First-principles data

SCAN predicts that a neutral tellurium antisite on the bismuth site (Te_Bi) in a sheet of BiSbTe3 (20-atom host supercell) has a theoretical widest DOS gap near the Fermi level EF of 0.219 eV and a theoretical HOMO-LUMO gap of 0.000 eV. DFT-PBEsol gives a neutral N vacancy (next to 3 Nb and 3 Ti) in TiNb3C2N2 (R3m) (32-atom cell) a density of states N(E) averaged over approximately EF ± 0.4 eV of 0.344 states/eV per atom. hybrid DFT (HSE06) predicts that Cr substituting for Mo (14-fold site) in TiNb2Mo4Al (R-3m) (1 in 16) has a density of states N(E) averaged over approximately EF ± 0.4 eV of 0.725 states/eV per atom, an electron spin polarization in an energy window around EF of 0.71 %, a total spin magnetic moment of the cell of 2.039 μ_B and a largest atomic spin magnetic moment of 3.189 μ_B. DFT-PBEsol predicts that beryllium replacing indium (Be_In) in corundum-type In2O3 (R-3c) (1/12 substitution) has a theoretical widest DOS gap near the Fermi level EF of 1.095 eV and a theoretical HOMO-LUMO gap of 0.000 eV. In the lab, undoped In2O3 (corundum (α), R-3c) shows an optical gap of 3.7 eV. hybrid DFT (HSE06) predicts that rhodium replacing germanium (Rh_Ge) in chalcopyrite-type ZnGeP2 (1/10 substitution) has a substitutional energy of 0.91 eV. DFT (r2SCAN) gives Sb5Se8 (F-43m) a heat of formation of -0.20 eV atom⁻¹. DFT (r2SCAN) predicts that MoRu2Ni2 (Fmm2) has a lattice parameter a of 3.717 Å, a cell length b of 3.718 Å, a lattice constant c of 18.44 Å, a density of 10.83 g/cm³, an average nearest-neighbor distance ⟨dNN⟩ of 2.580 Å and an average distance d_avg from Mo to the 12 nearest atoms of 2.669 Å. r2SCAN+rVV10 predicts that Pt2Ni (001) (I41/amd) (11.4 Å thick film) has a surface energy σ of 2.78 J m⁻². DFT (r2SCAN) predicts that Ti5TaRu6 (001) (Immm) (6.5 Å thick film) (remark: doubtful) has a density of states N(E) averaged over approximately EF ± 0.2 eV of 0.672 states/eV per atom. DFT-PBEsol predicts that the neutral iron vacancy (V_Fe) in Fe2IrCo5 (I4/mmm) (32-atom host supercell) has a density of states N(E) averaged over approximately EF ± 0.4 eV of 1.063 states/eV per atom, an electron spin polarization in an energy window around EF of -48.78 %, a total spin magnetic moment of the cell of 57.48 μ_B and a largest atomic spin magnetic moment of 2.760 μ_B. DFT-PBEsol gives zinc replacing germanium (Zn_Ge) in L12 Ni3Ge (Pm-3m) (1/8 substitution) a substitutional energy of 0.89 eV. hybrid DFT (HSE06) predicts that Ag2Cu2TeO6 (010) (C2/m) (13.2 Å thick film) (remark: not the ground state) has an electron affinity of 3.85 eV.